Computed values

| crystal | system | functional | remark | result |
|---|---|---|---|---|
| organosilicate glass (SiCOH) in porous form (methyl:Si = 2:3, cell formula Si$_{27}$C$_{18}$O$_{45}$H$_{54}$) | one Ar atom, at the migration bottleneck of one glass model, centred 2.52 Å from the nearest atom before gas insertion, tightest contact 2.83 Å from guest Ar to host H | rev-vdW-DF2 on r2SCAN+rVV10 geometries | not checked against measurements; the glass is a bond-switching model | barrier to permeation (highest point of the easiest path through the glass, relative to the free gas) -0.08 eV; barrier to diffusion (highest point of the easiest path through the glass, relative to the lowest site) 0.11 eV |
| amorphous SiCN:H dielectric whose H atomic fraction is 39% (represented by Si$_{36}$N$_{22}$C$_{28}$H$_{54}$) | one CO molecule, at the bottleneck of one simulation cell, in a ring of 13 Si, 10 C and 3 N atoms, centered 1.81 Å from the nearest atom of the unperturbed glass, shortest contact O–H 2.27 Å | r2SCAN+rVV10 | not checked against measurements; the glass is a bond-switching model; for the intact gas, which may also react with the glass | barrier to permeation (highest point of the easiest path through the glass, relative to the free gas) 0.41 eV; barrier to diffusion (highest point of the easiest path through the glass, relative to the lowest site) 0.72 eV; zero-point correction to the barrier to permeation 0.04 eV |
| amorphous phase of SiO$_2$ | one triplet O2 molecule, single-cell bottleneck, ring: 9 Si + 9 O, centre to nearest atom of unperturbed glass: 2.25 Å, shortest contact: O–O 2.56 Å | PBE0-D3(BJ) on r2SCAN+rVV10 geometries | not checked against measurements; a learned potential made the glass; the search can miss sites where the gas takes an electron or reacts | barrier to permeation (highest point of the easiest path through the glass, relative to the free gas) 0.73 eV; barrier to diffusion (highest point of the easiest path through the glass, relative to the lowest site) 0.97 eV |
| amorphous SiOCN with 11 at.% H (Si$_{40}$O$_{40}$N$_{18}$C$_{10}$H$_{14}$ model) | one HF molecule, at the migration bottleneck of one glass model, centred 2.74 Å from the nearest atom before gas insertion, tightest contact 2.33 Å from guest H to host O | r2SCAN+rVV10 | not checked against measurements; the glass is a bond-switching model; for the intact gas, which may also react with the glass | barrier to permeation (highest point of the easiest path through the glass, relative to the free gas) -0.34 eV; barrier to diffusion (highest point of the easiest path through the glass, relative to the lowest site) 0.32 eV; zero-point correction to the barrier to permeation 0.04 eV |